Calculated properties

r2SCAN gives a nanosheet of Hf3VSe8 (remark: doubtful) a work function of 5.37 eV.
PBEsol gives GeSn2N4 in I-42d (remark: doubtful) a hole effective mass (harmonic mean over directions) of 1.284 m_e.
LDA gives a nanosheet of ordered GaTe0.5Se0.5 in R3m (number of layers: 1) (remark: doubtful) a CBM depth below vacuum of 4.18 eV.
LDA predicts that a neutral Mo monovacancy (site 1 of 2) in ordered W0.25Mo0.75S2 in P-6m2 (supercell size: 48 atoms, reference: pure elements) (remark: doubtful: it includes the strain energy of another functional's geometry) has a formation enthalpy of 7.09 eV.
SevenNet-l3i5 (machine-learned potential) predicts that ordered Zr0.5Ti0.5Si in Pmc21 has a bulk modulus B_0 of 143 GPa.
WC gives the (11-20) surface of CdZnS2 in R3m (8.0 Å film) a computed lowest direct bandgap of 2.136 eV.
PET-OMAD-S (machine-learned potential) predicts that ordered Al0.75In0.25 in I4/mmm has a cell volume per atom of 18.6 Å3/atom.
PBE predicts that an ordered PbSe0.5Te0.5(010) slab in Pmc21 (t_film = 15.0 Å) has a CBM depth below vacuum of 3.16 eV.
LDA predicts that the (010) surface of MgCd2C3N6 in C2/m (15.5 Å film) has an IP of 5.27 eV.
r²SCAN+D3(BJ) gives a neutral Se monovacancy (site 1 of 4) in ordered W0.25Mo0.75Se2 in P-6m2 (supercell size: 36 atoms, reference: pure elements) a formation enthalpy of 3.32 eV.
PBEsol predicts that the (111) surface of L12 Fe3Ni in Pm-3m (4.0 Å film) has a net spin moment of 2.16 μB/atom.
r2SCAN gives the (010) surface of Y2ScGaN4 in Cm (6.5 Å film) an IP of 3.27 eV.
PBEsol predicts that Li2FeNi3O8 in R-3m (remark: doubtful) has a ΔH_f of -1.29 eV/atom.
PBEsol gives S substituting for Br in Sr2BN2Br in R-3m (1 in 4) a unit cell dimension a of 4.078 Å, a c lattice constant of 26.16 Å, a mean distance between the dopant and its 6 nearest neighbours of 3.077 Å and a relative change in mean atomic volume of -1.413 %.
Stillinger-Weber (force field) predicts that Cd2Zn2SeTe3 in R3m has a C44 of 19.46 GPa.
HSE06@PBE gives a PbGeSSe(010) slab in Pmn21 (t_film = 11.5 Å) a computed lowest direct bandgap of 1.163 eV.
LDA gives a nanosheet of WSSe in R3m (number of layers: 1) a ΔH_f of -0.78 eV/atom.
LDA gives LaSc in Pmma (remark: doubtful: it includes the strain energy of another functional's geometry) an alloy formation energy referenced to the P63/mmc phases of scandium and lanthanum of 44.92 meV/atom.
r2SCAN gives ordered Sn0.5Si0.5O2 in Pmmm a crystallographic density D_x of 5.787 g/cm3, a mean nearest-neighbour (NN) spacing of 1.874 Å, a unit cell dimension a of 2.947 Å, a b of 6.348 Å, a c lattice constant of 6.466 Å and a mean interatomic distance between silicon and its 6 nearest neighbouring atoms of 1.884 Å.
PBE gives a neutral B interstitial in Ti3PtSi4 in Pm (32-atom cell) a density of states within about 0.4 eV of the Fermi energy of 0.522 states/eV per atom.
LDA predicts that a B2 cobalt aluminide(110) slab in Pm-3m (t_film = 6.0 Å) (remark: doubtful: it includes the strain energy of another functional's geometry) has a surface energy of 2.57 J/m2.
PBE predicts that vanadium at the Ti position (4-fold site) in ordered Zr0.5Ti0.5O2 in Cm (25% V substitution) has a total spin magnetic moment of the cell of 1 Bohr magnetons and a max. atomic spin moment m_s of 0.652 Bohr magnetons.
MACE-MPA-0+D3(BJ) (machine-learned potential) gives the (11-20) surface of Li2NbBiO6 in R-3 (5.2 Å film) a surface energy of 0.98 J/m2.
PBEsol+D3(BJ) gives Sn at the As position in ordered InP0.5As0.5 in P-4m2 (25% Sn substitution) a computed energy gap between occupied and unoccupied states of 0.000 eV.
PBEsol gives the (11-20) surface of ScInAlN3 in P3m1 (7.8 Å film) an IP of 4.11 eV.
PBE predicts that the (10-10) surface of VNbC2 in R-3m (5.3 Å film) has a surface energy of 3.10 J/m2.
r2SCAN gives a neutral O interstitial defect in ordered Si0.5Ge2.5N4 in I-4 (supercell size: 28 atoms, reference: pure elements) a formation enthalpy of 1.25 eV.
PBE+D3 predicts that a nanosheet of In2GaSe3 (remark: doubtful: it includes the strain energy of another functional's geometry) has a ΔH_f of -0.49 eV/atom.
PBE gives the (001) surface of IrO2 in P42/mnm (4.8 Å film) a mean nearest-neighbour (NN) spacing of 1.922 Å, a film thickness measured between the outermost atomic centers of 3.115 Å and a shortest interatomic contact of 1.894 Å.
LDA gives an Al2CS(11-20) slab in R3m (t_film = 3.5 Å) a CBM depth below vacuum of 2.99 eV.
r2SCAN predicts that Ga at the Zn position (site 2 of 2) in CdZn2O3 in P21 (on 1 of 8 sublattice sites) has a substitution energy of -0.62 eV.
r2SCAN predicts that a Sc2TiSiO7(010) slab in Cm (t_film = 13.0 Å) has a surface energy of 1.39 J/m2.